| Formula | Space group | Theory | Result |
|---|---|---|---|
| ReC12As3N12F32 | P1 | r²SCAN | bulk modulus B 6 GPa |
| (110)-oriented CuTaO3 surface | Pnma, No. 62 | r²SCAN | surface energy 0.85 J/m² |
| Ni3CrMo2O12 | P-1, No. 2 | r2SCAN+D4 | density 4.71 g/cc; energy relative to the most stable decomposition products 16 meV atom⁻¹ |
| KBa2IrO6 | P21/c, No. 14 | r2SCAN+rVV10 | density 6.26 g/cc; energy relative to the most stable decomposition products 12 meV atom⁻¹; cohesive energy of the solid 4.96 eV per atom |